Calculated properties

WC gives Ag2YMg (space group #225) a N(E) within ~0.2 eV of E_F of 0.741 states/eV per atom and a mean carrier speed at the Fermi energy of 5.022 10⁵ m/s.